Within DFT-r2SCAN, tysonite-type BiF3 (0001) (d_slab = 10.7 Å) is found to have an electron affinity of 3.25 eV.
Within TM, the (100) surface of ScHf2Si2 (P4/mbm) (7.0 Å film) (remark: doubtful: it includes the strain energy of another functional's geometry) is found to have a surface energy σ of 2.40 J m-2.